GFN1-xTB (tight binding) gives indium gallium aluminum phosphide (InGa2Al3P6) (Cm, monoclinic) a mean atomic volume of 22.4 Å3/atom.